Calculated properties

1. dissociative (e,2e) ionization of gas-phase Co(CF₃)(CO)₄ to CF₃⁺ and neutral Co(CO)₄: r2SCAN-D4//ωB97X-D3(BJ) (remark: not checked against measurements; the double hybrid and the other functionals disagree) thermochemical threshold energy at 0 K 11.22 eV
2. gas-phase ion-pair formation e⁻ + Sn(NMe2)4 → Sn(NMe2)3⁻ + NMe2⁺ (rearranged) + e⁻: r2SCAN-D4//ωB97X-D3(BJ) (remark: not checked against measurements) thermochemical threshold energy at 0 K 5.80 eV
3. the gas-phase dissociative ionization e⁻ + GeHEt3 → GeHEt2 + C2H5⁺ + 2 e⁻: CCSD(T)//ωB97X-D3(BJ) (remark: not checked against measurements) thermochemical threshold energy at 0 K 11.38 eV
4. gas-phase dissociative electron attachment e⁻ + Nb(SiMe3)Cl4 → Nb(SiMe3)Cl3 + Cl⁻: PBE0-D3(BJ)//ωB97X-D3(BJ) (remark: not checked against measurements) thermochemical threshold energy at 0 K -0.16 eV
5. the gas-phase ion-pair formation e⁻ + La(NEtMe)2(OH) → La(NEtMe)2⁺ (rearranged) + OH⁻ + e⁻: B2GP-PLYP-D3(BJ)//ωB97X-D3(BJ) (remark: not checked against measurements) thermochemical threshold energy at 0 K 7.89 eV
6. gas-phase dissociative ionization e⁻ + V(NtBu)Br3 → VBr3⁺ + NtBu + 2 e⁻: PBE0-D3(BJ)//ωB97X-D3(BJ) (remark: not checked against measurements; the double hybrid and the other functionals disagree) thermochemical threshold energy at 0 K 12.61 eV
7. gas-phase dissociative electron attachment e⁻ + GaMe2(NMe3) → GaMe2⁻ + NMe3: CCSD(T)//ωB97X-D3(BJ) (remark: not checked against measurements) thermochemical threshold energy at 0 K -0.19 eV
8. gas-phase dissociative ionization e⁻ + SePhCl → SeCl⁺ + Ph + 2 e⁻: PBE0-D3(BJ)//ωB97X-D3(BJ) (remark: not checked against measurements) thermochemical threshold energy at 0 K 12.34 eV
9. gas-phase ion-pair formation e⁻ + NbPhF4 → NbPhF3⁺ + F⁻ + e⁻: PBE0-D3(BJ)//ωB97X-D3(BJ) (remark: not checked against measurements) thermochemical threshold energy at 0 K 9.04 eV
10. gas-phase dissociative ionization e⁻ + Hf(NMe2)3(NSi2H6) → Hf(NMe2)3⁺ + NSi2H6 + 2 e⁻: ωB97M-V//ωB97X-D3(BJ) (remark: not checked against measurements) thermochemical threshold energy at 0 K 10.43 eV
11. gas-phase ion-pair formation e⁻ + SiI(NMe2)2 → SiI(NMe2)⁻ + NMe2⁺ (rearranged) + e⁻: ωB97M-V//ωB97X-D3(BJ) (remark: not checked against measurements) thermochemical threshold energy at 0 K 7.04 eV
12. gas-phase dissociative electron attachment e⁻ + PdMe2(PMe3) → PdMe2⁻ + PMe3: ωB97M-V//ωB97X-D3(BJ) (remark: not checked against measurements) thermochemical threshold energy at 0 K 0.40 eV
13. gas-phase dissociative electron attachment e⁻ + Ru(acac)2(cod) → Ru(acac)2⁻ + cod, acac: acetylacetonato, cod: 1,5-cyclooctadiene: B2GP-PLYP-D3(BJ)//ωB97X-D3(BJ) (remark: not checked against measurements) thermochemical threshold energy at 0 K 1.24 eV
14. gas-phase dissociative ionization e⁻ + GeCl2(PMe3) → GeCl2⁺ + PMe3 + 2 e⁻: CCSD(T)//ωB97X-D3(BJ) (remark: not checked against measurements) thermochemical threshold energy at 0 K 11.26 eV
15. gas-phase dissociative ionization e⁻ + WO2(NEt2)2 → WO2(NEt2)⁺ (rearranged) + NEt2 + 2 e⁻: PBE0-D3(BJ)//ωB97X-D3(BJ) (remark: not checked against measurements) thermochemical threshold energy at 0 K 11.65 eV
16. gas-phase dissociative electron attachment e⁻ + MnCp(CO)2(NH3) → Mn(CO)2(NH3) + Cp⁻: PBE0-D3(BJ)//ωB97X-D3(BJ) (remark: not checked against measurements; the double hybrid and the other functionals disagree) thermochemical threshold energy at 0 K 1.90 eV
17. gas-phase dissociative ionization e⁻ + SnMe2(CF3) → SnMe(CF3)⁺ + CH3 + 2 e⁻: CCSD(T)//ωB97X-D3(BJ) (remark: not checked against measurements) thermochemical threshold energy at 0 K 10.24 eV
18. gas-phase dissociative ionization e⁻ + MnCp(CO)2(PH3) → MnCp(CO)2⁺ + PH3 + 2 e⁻: r2SCAN-D4//ωB97X-D3(BJ) (remark: not checked against measurements; the double hybrid and the other functionals disagree; a ground state's spin is unsure) thermochemical threshold energy at 0 K 8.86 eV
19. the gas-phase ion-pair formation e⁻ + Ge(hmds)(OH) → Ge(hmds)⁺ + OH⁻ + e⁻, hmds: bis(trimethylsilyl)amido: B2GP-PLYP-D3(BJ)//ωB97X-D3(BJ) (remark: not checked against measurements) thermochemical threshold energy at 0 K 8.26 eV
20. electron-attachment-induced O₂CH loss from gas-phase TiCl₃(O₂CH) giving TiCl₃⁻: CCSD(T)//ωB97X-D3(BJ) (remark: not checked against measurements; some of this molecule's thresholds have a large triples correction) thermochemical threshold energy at 0 K 2.37 eV
21. gas-phase dissociative electron attachment e⁻ + WO2H(OiPr) → WO2(OiPr)⁻ + H: CCSD(T)//ωB97X-D3(BJ) (remark: not checked against measurements; some of this molecule's thresholds have a large triples correction) thermochemical threshold energy at 0 K 1.37 eV
22. gas-phase ion-pair formation e⁻ + Cu(acac)(py) → Cu(acac)⁻ + pyridine⁺ + e⁻, acac: acetylacetonato, py: pyridine: PBE0-D3(BJ)//ωB97X-D3(BJ) (remark: not checked against measurements) thermochemical threshold energy at 0 K 9.89 eV
23. gas-phase dissociative electron attachment e⁻ + TeCl(OtBu) → Te(OtBu) + Cl⁻: ωB97M-V//ωB97X-D3(BJ) (remark: not checked against measurements) thermochemical threshold energy at 0 K -0.85 eV
24. gas-phase dissociative electron attachment e⁻ + RuCpH(CO) → RuCp(CO) + H⁻: CCSD(T)//ωB97X-D3(BJ) (remark: not checked against measurements; some of this molecule's thresholds have a large triples correction) thermochemical threshold energy at 0 K 2.34 eV
25. gas-phase ion-pair formation e⁻ + SiH2(NMe2)2 → SiH2(NMe2)⁻ + NMe2⁺ (rearranged) + e⁻: ωB97M-V//ωB97X-D3(BJ) (remark: not checked against measurements) thermochemical threshold energy at 0 K 8.58 eV
26. gas-phase dissociative ionization e⁻ + CrO2(OEt)2 → CrO2(OEt)⁺ + OEt + 2 e⁻: PBE0-D3(BJ)//ωB97X-D3(BJ) (remark: not checked against measurements; a structure keeps a stray imaginary mode) thermochemical threshold energy at 0 K 12.55 eV
27. gas-phase dissociative electron attachment e⁻ + CoCp(CO)(NCMe) → Co(CO)(NCMe)⁻ (rearranged) + Cp, NCMe: acetonitrile: ωB97M-V//ωB97X-D3(BJ) (remark: not checked against measurements; the double hybrid and the other functionals disagree; a ground state's spin is unsure; spin-contaminated) thermochemical threshold energy at 0 K 2.19 eV
28. gas-phase ion-pair formation e⁻ + IrCp(CO)(thf) → IrCp(CO)⁻ + THF⁺ + e⁻, thf: tetrahydrofuran: PBE0-D3(BJ)//ωB97X-D3(BJ) (remark: not checked against measurements) thermochemical threshold energy at 0 K 8.58 eV
29. gas-phase dissociative ionization e⁻ + GaMe(OSiMe3) → GaMe⁺ + OSiMe3 + 2 e⁻: CCSD(T)//ωB97X-D3(BJ) (remark: not checked against measurements) thermochemical threshold energy at 0 K 11.06 eV
30. gas-phase dissociative electron attachment e⁻ + SbCl3(py) → SbCl2(py)⁻ (as loosely held pieces) + Cl, py: pyridine: r2SCAN-D4//ωB97X-D3(BJ) (remark: not checked against measurements) thermochemical threshold energy at 0 K 1.76 eV
31. the gas-phase dissociative electron attachment e⁻ + TiPh(OMe)3 → TiPh(OMe)2 + OCH3⁻: ωB97M-V//ωB97X-D3(BJ) (remark: not checked against measurements) thermochemical threshold energy at 0 K 2.65 eV
32. gas-phase DEA of BCl₂(hmds) with loss of a neutral bis(trimethylsilyl)aminyl radical to give BCl₂⁻, hmds: bis(trimethylsilyl)amido: ωB97M-V//ωB97X-D3(BJ) (remark: not checked against measurements) thermochemical threshold energy at 0 K 4.30 eV